Computed values

Compound	Space group	Functional	Result
ZnMnP2O7	P-1	r2SCAN+U shifted to the HSE06 gap	refractive index (589 nm, nearly ⊥ ab plane) 1.68; index of refraction at 26° to the b-axis for a wavelength of 589 nm 1.70; RI at 589 nm (vibration direction 16° from a) 1.71
Li4Dy3ScS8	#166	r2SCAN shifted to the HSE06 gap	ordinary-ray index of refraction at a wavelength of 589 nm 2.54; refractive index n_c at 589 nm 2.40